First-principles data

| formula | symmetry | system | theory | remark | result |
|---|---|---|---|---|---|
| Heusler Co2ZrSn | Fm-3m | - | r²SCAN | - | shear modulus G 87 GPa; modulus of elasticity in tension 222 GPa |
| Magnéli phase V$_{8}$O$_{15}$ | - | - | r²SCAN+U | - | K$_{0}$ 208 GPa |
| ZrTi2N | Cmmm | (041) surface | r²SCAN | - | surface energy γ 2.26 J/m^2 |
| AsHS$_{2}$ | Pna2$_{1}$ | start: r²SCAN | GW (G0W0@r²SCAN) | - | calculated band gap E$_{g}$ 4.06 eV |
| PaPb3 | Pm-3m | (111) surface | r²SCAN | - | work function φ 3.79 eV |
| In$_{2}$Te$_{2}$S | Imm2 | temperature: 600, bands: hse06, doping: 19 | Boltzmann transport with scattering in proportion to the density of states (r²SCAN's bands fitted to HSE06's, with spin-orbit coupling) | - | thermopower at n = 10¹⁹ cm⁻³ and T = 600 K with a scattering rate proportional to the density of states -114 μV K⁻¹; S (p = 10¹⁹ cm⁻³, T = 600 K, 1/τ ∝ DOS) 236 μV K⁻¹ |
| zircon-type scandium(III) phosphate | - | - | r²SCAN | - | κ$_{L}$ along a at 300 K (BTE, r2SCAN) 14.41 W m⁻¹ K⁻¹; lattice thermal conductivity along the b axis at 300 K (BTE, r2SCAN) 14.41 W m⁻¹ K⁻¹; lattice thermal conductivity κ$_{L}$ in the c direction at 300 K from the phonon BTE with the r2SCAN functional 22.28 W m⁻¹ K⁻¹; mean free path above which phonons carry half of the heat at 300 K (Boltzmann transport, r²SCAN) 29.3 nm; isotopically pure average lattice thermal conductivity at 300 K (r2SCAN, BTE) 17.06 W m⁻¹ K⁻¹; four-phonon contribution to the total scattering rate of heat-carrying phonons at 300 K (BTE, r2SCAN) 6.4 % |
| Ga$_{2}$SbP (110) surface | I$\bar{4}$2d | - | r²SCAN+rVV10 | - | surface energy γ 0.82 J/m^2 |
| Sr14Sn3As12 | R3 | - | HSE06 | - | calculated direct band gap 1.51 eV |
| yttrium aluminum oxide Y$_{4}$Al$_{2}$O | I4/mmm | - | r²SCAN | the crystal is unstable | −ΔE$_{rxn}$ with H2O(s) 7.26 eV per molecule |
| lead zirconium oxide PbZrO$_{4}$ | P2/c | (110)-oriented surface | r²SCAN+rVV10 | - | surface energy γ 1.37 J/m^2 |
| calcium ferrite-type Rh$_{2}$NaO$_{4}$ | - | - | r²SCAN | - | density 6.63 g cm⁻³; formation energy with respect to competing phases -26 meV atom⁻¹; energy of cohesion 4.54 eV per atom; density of states at the Fermi energy 0.18 per eV per atom |